DFT results

Within HSE06 hybrid DFT, Re on Si's site in β-Si3N4 (P63/m) (net spin 1 μB at charge -2 and 0 μB at charge -3) (remark: one charge is never the lowest (negative U); such values missed their lab check) is found to have a lattice relaxation energy in charge state -2, starting from the relaxed structure of charge state -3 of 0.98 eV, a Huang–Rhys S of the final charge state -2 after a vertical transition at the geometry of charge state -3 of 27, an effective harmonic phonon energy of the q = -2 potential energy curve in the -2/-3 configuration coordinate diagram of 31 meV, a lattice relaxation energy in charge state -3, starting from the relaxed structure of charge state -2 of 0.83 eV, a Huang–Rhys S of the final charge state -3 after a vertical transition at the geometry of charge state -2 of 23 and an effective harmonic phonon energy of the q = -3 potential energy curve in the -2/-3 configuration coordinate diagram of 30 meV.

Interstitial F in InGaZnO4 (P2/m) (with its cations ordered, net spin 2 μB at charge +1 and 1 μB at charge 0, in a metastable form at charge 0) was studied in DD-r²SCAN (remark: the same atoms are lower as another defect; from an extrapolated curve; such values missed their lab check), where its lattice relaxation energy in charge state +1, starting from the relaxed structure of charge state 0 equals 1.27 eV and its Huang–Rhys S of the final charge state +1 after a vertical transition at the geometry of charge state 0 equals 48.

P on the O site (PO) in baddeleyite-type hafnium oxide (on the O site with 3 Hf neighbours at a mean 2.08 Å, net spin 0 μB at charge +7 and 1 μB at charge +6) was studied in HISS (remark: it has rearranged away from the named sites; one charge is never the lowest (negative U); an unsure charge correction; such values missed their lab check), where its lattice relaxation energy in charge state +7, starting from the relaxed structure of charge state +6 equals 2.57 eV, its Huang–Rhys S of the final charge state +7 after a vertical transition at the geometry of charge state +6 equals 68, its effective harmonic phonon energy of the q = +7 potential energy curve in the +7/+6 configuration coordinate diagram equals 35 meV, its lattice relaxation energy in charge state +6, starting from the relaxed structure of charge state +7 equals 1.62 eV, its Huang–Rhys S of the final charge state +6 after a vertical transition at the geometry of charge state +7 equals 36 and its effective harmonic phonon energy of the q = +6 potential energy curve in the +7/+6 configuration coordinate diagram equals 42 meV.

Within DD-r²SCAN, Sn on the Si site (SnSi) in sinoite (disilicon dinitride oxide) (net spin 0 μB at charge 0 and 1 μB at charge -1) (remark: one charge is never the lowest (negative U); such values missed their lab check) is found to have a lattice relaxation energy in charge state 0, starting from the relaxed structure of charge state -1 of 1.93 eV and a lattice relaxation energy in charge state -1, starting from the relaxed structure of charge state 0 of 1.76 eV.

Within HSE06 hybrid DFT, Cd on Si's site in α-quartz SiO2 (P3221) (net spin 1 μB at charge +1 and 0 μB at charge 0) (remark: it has rearranged away from the named sites; the same atoms are lower as another defect; such values missed their lab check) is found to have a lattice relaxation energy in charge state +1, starting from the relaxed structure of charge state 0 of 1.14 eV, a Huang–Rhys S of the final charge state +1 after a vertical transition at the geometry of charge state 0 of 44, an effective harmonic phonon energy of the q = +1 potential energy curve in the +1/0 configuration coordinate diagram of 19 meV, a lattice relaxation energy in charge state 0, starting from the relaxed structure of charge state +1 of 1.59 eV, a Huang–Rhys S of the final charge state 0 after a vertical transition at the geometry of charge state +1 of 55 and an effective harmonic phonon energy of the q = 0 potential energy curve in the +1/0 configuration coordinate diagram of 24 meV.

Within r2SCAN meta-GGA, Cl at a substitutional site (ClSi) in silicon (net spin 1 μB at charge +2 and 0 μB at charge +1) (remark: the spin is unsure; may be a broken-symmetry spin state; one charge would lose its carrier to a band; such values missed their lab check) is found to have a lattice relaxation energy in charge state +2, starting from the relaxed structure of charge state +1 of 0.06 eV, a Huang–Rhys S of the final charge state +2 after a vertical transition at the geometry of charge state +1 of 3.0, an effective harmonic phonon energy of the q = +2 potential energy curve in the +2/+1 configuration coordinate diagram of 18 meV, a lattice relaxation energy in charge state +1, starting from the relaxed structure of charge state +2 of 0.04 eV, a Huang–Rhys S of the final charge state +1 after a vertical transition at the geometry of charge state +2 of 2.6 and an effective harmonic phonon energy of the q = +1 potential energy curve in the +2/+1 configuration coordinate diagram of 17 meV.

N on O's site in β-Ga2O3 (C2/m) (on the O site with 3 Ga neighbours at a mean 1.91 Å, net spin 0 μB at charge +3 and 1 μB at charge +2, in a metastable form at charge +3) was studied in HISS (remark: one charge is never the lowest (negative U); a lower electronic state was found; such values missed their lab check), where its lattice relaxation energy in charge state +3, starting from the relaxed structure of charge state +2 equals 1.61 eV, its Huang–Rhys S of the final charge state +3 after a vertical transition at the geometry of charge state +2 equals 41, its effective harmonic phonon energy of the q = +3 potential energy curve in the +3/+2 configuration coordinate diagram equals 35 meV, its lattice relaxation energy in charge state +2, starting from the relaxed structure of charge state +3 equals 1.69 eV, its Huang–Rhys S of the final charge state +2 after a vertical transition at the geometry of charge state +3 equals 43 and its effective harmonic phonon energy of the q = +2 potential energy curve in the +3/+2 configuration coordinate diagram equals 36 meV.

Within r2SCAN meta-GGA, a vacancy of In in zinc-blende InP (F-43m) (net spin 1 μB at charge 0 and 2 μB at charge -1, in a metastable form at charge 0) (remark: the same atoms are lower as another defect; may be a broken-symmetry spin state; the spin is unsure; from an extrapolated curve; such values missed their lab check) is found to have a lattice relaxation energy in charge state 0, starting from the relaxed structure of charge state -1 of 0.12 eV and a Huang–Rhys S of the final charge state 0 after a vertical transition at the geometry of charge state -1 of 11.

Mn on Ga's site in wurtzite GaN (P63mc) (net spin 2 μB at charge +2 and 3 μB at charge +1) was studied in DD-r²SCAN (remark: such values missed their lab check), where its lattice relaxation energy in charge state +2, starting from the relaxed structure of charge state +1 equals 0.62 eV, its Huang–Rhys S of the final charge state +2 after a vertical transition at the geometry of charge state +1 equals 11, its effective harmonic phonon energy of the q = +2 potential energy curve in the +2/+1 configuration coordinate diagram equals 51 meV, its lattice relaxation energy in charge state +1, starting from the relaxed structure of charge state +2 equals 0.76 eV, its Huang–Rhys S of the final charge state +1 after a vertical transition at the geometry of charge state +2 equals 14 and its effective harmonic phonon energy of the q = +1 potential energy curve in the +2/+1 configuration coordinate diagram equals 51 meV.

An interstitial Ti atom (Ti_i) in 4H-silicon carbide (net spin 1 μB at charge +3 and 2 μB at charge +2) was studied in HSE06 hybrid DFT (remark: such values missed their lab check), where its lattice relaxation energy in charge state +3, starting from the relaxed structure of charge state +2 equals 0.38 eV, its Huang–Rhys S of the final charge state +3 after a vertical transition at the geometry of charge state +2 equals 7.1, its effective harmonic phonon energy of the q = +3 potential energy curve in the +3/+2 configuration coordinate diagram equals 46 meV, its lattice relaxation energy in charge state +2, starting from the relaxed structure of charge state +3 equals 0.45 eV, its Huang–Rhys S of the final charge state +2 after a vertical transition at the geometry of charge state +3 equals 7.7 and its effective harmonic phonon energy of the q = +2 potential energy curve in the +3/+2 configuration coordinate diagram equals 51 meV.

A vacancy on the Si sublattice (VSi) in hafnium silicate (#141) (net spin 2 μB at charge -2 and 1 μB at charge -3) was studied in r2SCAN meta-GGA (remark: one charge is never the lowest (negative U); the spin is unsure; such values missed their lab check), where its lattice relaxation energy in charge state -2, starting from the relaxed structure of charge state -3 equals 1.04 eV, its Huang–Rhys S of the final charge state -2 after a vertical transition at the geometry of charge state -3 equals 37, its effective harmonic phonon energy of the q = -2 potential energy curve in the -2/-3 configuration coordinate diagram equals 22 meV, its lattice relaxation energy in charge state -3, starting from the relaxed structure of charge state -2 equals 1.09 eV, its Huang–Rhys S of the final charge state -3 after a vertical transition at the geometry of charge state -2 equals 39 and its effective harmonic phonon energy of the q = -3 potential energy curve in the -2/-3 configuration coordinate diagram equals 22 meV.

Interstitial Zn in diamond-cubic Ge (Fd-3m) (net spin 0 μB at charge +2 and 1 μB at charge +1) was studied in HISS (remark: such values missed their lab check), where its lattice relaxation energy in charge state +2, starting from the relaxed structure of charge state +1 equals 0.01 eV, its Huang–Rhys S of the final charge state +2 after a vertical transition at the geometry of charge state +1 equals 0.67, its effective harmonic phonon energy of the q = +2 potential energy curve in the +2/+1 configuration coordinate diagram equals 20 meV, its lattice relaxation energy in charge state +1, starting from the relaxed structure of charge state +2 equals 0.01 eV, its Huang–Rhys S of the final charge state +1 after a vertical transition at the geometry of charge state +2 equals 0.66 and its effective harmonic phonon energy of the q = +1 potential energy curve in the +2/+1 configuration coordinate diagram equals 20 meV.